DFT results

Q: What does DFT (r2SCAN) give for Ti5Ta5Si6 (space group Amm2)?
A: The nearest neighbours (Ti–Ti) is 2.52 Å, the nearest neighbours (Ta–Si) is 2.58 Å and the nearest neighbours (Ti–Si) is 2.58 Å.

Task: estimate the DFT (r2SCAN) result for Zr4NiRu (space group I422).
Answer: bulk modulus 119 GPa